DFT results

Compound	Case	Theory	Remark	Result
amorphous oxide with a metal composition of In:Ga:Zn = 1:3:2	Ga atom (bonded to 4 O; 3.77 Å from the defect) at an O vacancy (charge 0; the missing O was bonded to 2 Ga and 1 Zn; nearest metals Ga at 1.5 Å, Ga at 1.6 Å, Zn at 1.9 Å, Ga at 3.5 Å and Zn at 3.5 Å)	HSE06 on r2SCAN geometries	such values missed their lab check; a learned potential made the glass	quadrupole coupling C_Q of ⁷¹Ga -11.7 MHz
amorphous In-Ga-Zn oxide (In:Ga:Zn = 1:4:1)	Ga atom (bonded to 4 O; to 5 O without the defect; 2.58 Å from the defect) at an O vacancy holding one H (charge +1; as H on metal; the missing O was bonded to 1 In and 2 Ga; nearest metals Ga at 2.1 Å, In at 2.5 Å, Ga at 2.6 Å, Ga at 3.2 Å and Ga at 3.4 Å)	DFT-r2SCAN	such values missed their lab check; a learned potential made the glass	quadrupole coupling C_Q of ⁷¹Ga 14.6 MHz; field-gradient asymmetry η 0.76
non-crystalline Ga-Zn oxide of metal composition Ga:Zn = 1:1	Ga atom (bonded to 4 O; 3.64 Å from the defect) at an O vacancy with one H 4.0 Å away (charge -1; as H on metal; the missing O was bonded to 2 Ga and 2 Zn; the metals nearest to the vacant site are Ga at 1.3 Å, Zn at 1.8 Å, Zn at 2.1 Å, Zn at 3.2 Å and Zn at 3.4 Å)	DFT-r2SCAN	such values missed their lab check; a learned potential made the glass; metals trap two of the electrons	quadrupole coupling C_Q of ⁷¹Ga -16.9 MHz; field-gradient asymmetry η 0.86
non-crystalline In-Ga oxide of metal composition In:Ga = 1:2	Ga atom (bonded to 4 O at 1.84 to 1.90 Å) (the lower in coupling of 2 such), undefected host, quenched structure no. 4	HSE06 on r2SCAN geometries	such values missed their lab check; a learned potential made the glass	quadrupole coupling C_Q of ⁷¹Ga -20.8 MHz